vdW-DF2 predicts that CoCp(CO)2 adsorbed on Ru(0001), with a quarter layer of O in hcp hollows (2×2) (associative (non-dissociative) adsorption at 0.99 nm⁻²) has a minimum C-Ru distance between adsorbate C and surface Ru of 2.20 Å.